First-principles data

We ran HSE on MgZr3Co2 [P4/mmm] (remark: doubtful: it includes the strain energy of another functional's geometry) and found that its ΔHf is -0.22 eV atom⁻¹.
We ran WC on NaAgTa2N4 [I-4] (remark: doubtful: it includes the strain energy of another functional's geometry) and found that its ΔHf is -0.73 eV atom⁻¹.
When CdBe2Se2S [Cc] is calculated with r²SCAN, the ΔHf is -0.89 eV atom⁻¹.
When Rb2TeBrCl3I2 [Cm] is calculated with AM05 (remark: doubtful: it includes the strain energy of another functional's geometry), the ΔHf is -1.09 eV atom⁻¹.
When BaSr4Ca [P4/mmm] is calculated with HSE (remark: doubtful: it includes the strain energy of another functional's geometry), the ΔHf is 0.02 eV atom⁻¹.
We ran optPBE-vdW on Hf3RhCo2 [Cmmm] (remark: doubtful: it includes the strain energy of another functional's geometry) and found that its ΔHf is -0.55 eV atom⁻¹.
When LaCu2GaGe [P4/nmm] is calculated with PET-MAD-S 1.6 (machine-learned potential), the ΔHf is -0.57 eV atom⁻¹.
When Ca2Ag [I4/mmm] is calculated with MACE-MPA-0 (machine-learned potential), the ΔHf is -0.23 eV atom⁻¹.